Calculated properties

CoRhP in F-43m by DFT (r2SCAN) → E_form -0.60 eV atom⁻¹
MgZr2S4 in Fd-3m by DFT (r2SCAN) → E_form -1.73 eV atom⁻¹
orthorhombic zinc tin nitride in Pna2_1 by r2SCAN+rVV10 → E_form -0.15 eV atom⁻¹
double perovskite Ba2InSbO6 by hybrid DFT (HSE06) → E_form -2.20 eV atom⁻¹
Mn2Ni8Ga3Al2Si in P4mm by DFT (r2SCAN) → E_form -0.46 eV atom⁻¹
La2BeSiO6 in C2 by DFT (r2SCAN) → E_form -3.36 eV atom⁻¹
LuMn3B2 in P6/mmm by DFT (r2SCAN) → E_form -0.35 eV atom⁻¹
TaReN2 in P-6m2 by DFT (PBEsol) → E_form -0.33 eV atom⁻¹
LiCuB3N3I2 in P2_1, treated as non-magnetic by r2SCAN+rVV10 → E_form -1.13 eV atom⁻¹
Ba2MgBi2F2 in P4/nmm by r2SCAN+rVV10 → E_form -2.26 eV atom⁻¹
NaLaSn3Te5 in R3m by HSE06+D3 → E_form -0.80 eV atom⁻¹
ScIr3B in P4/mbm by DFT (r2SCAN) → E_form -0.65 eV atom⁻¹
Li2MgHfNb2W3O18 in P3 by hybrid DFT (HSE06) → E_form -2.52 eV atom⁻¹
Zn3InPTe3 in R3m by DFT (r2SCAN) → E_form -0.51 eV atom⁻¹
Zn2Pt2GeO8 in C2/m by DFT (r2SCAN) → E_form -1.15 eV atom⁻¹
NaHg5 in Immm by DFT (r2SCAN) → E_form -0.14 eV atom⁻¹